1. shorted capacitor of monoclinic (P21/c) Hf0.5Zr0.5O2 (001) between RuAl(110) electrodes, 8 cation planes thick, ordered alloy, clamped to the polar phase's lattice, twofold axis a along the polar phase's long axis, CsCl-type RuAl strained to fit the film, abrupt single-domain model, at the narrower of its two interfaces: r2SCAN+rVV10 (remark: not checked against measurements) out-of-plane separation Δz between the film's outermost cations and the electrode's terminating plane 2.64 Å, buckling Δz of the first electrode plane 0.41 Å, Bader charge per unit area of the electrode half nearer the interface 1.85 e/nm², average net charge on the film's outermost oxygen atoms from Bader analysis -1.37 e, max. height of film O above the film's terminating cation layer 1.28 Å
2. short-circuited metal-insulator-metal stack (metal: Mo(110), insulator: wurtzite Al0.67Sc0.33N(0001)), 8 cation planes thick, ordered alloy with zigzag chains of the rarer cation, bcc Mo strained to fit the film, abrupt single-domain model, with Ta in place of the metal of the electrode's first plane at its top interface, polarized away from the top interface, at the interface that the polarization points toward: r2SCAN+rVV10 (remark: not checked against measurements) out-of-plane separation Δz between the film's outermost cations and the electrode's terminating plane 2.58 Å, buckling Δz of the first electrode plane 0.45 Å, Bader charge per unit area of the electrode half nearer the interface -3.32 e/nm², average net charge on the film's outermost nitrogen atoms from Bader analysis -2.21 e, max. height of film N above the film's terminating cation layer -0.32 Å
3. short-circuited metal-insulator-metal stack (metal: Pt(111), insulator: wurtzite AlN(0001)), 8 cation planes thick, fcc Pt strained to fit the film, abrupt single-domain model, with 1/3 N added for each outermost cation at its top interface, polarized away from the top interface, at the interface that the polarization points away from: r2SCAN+rVV10 (remark: not checked against measurements; an electrode reconstructed) out-of-plane separation Δz between the film's outermost cations and the electrode's terminating plane 2.96 Å, buckling Δz of the first electrode plane 0.75 Å, Bader charge per unit area of the electrode half nearer the interface 2.49 e/nm², average net charge on the film's outermost nitrogen atoms from Bader analysis -1.52 e, max. height of film N above the film's terminating cation layer 1.91 Å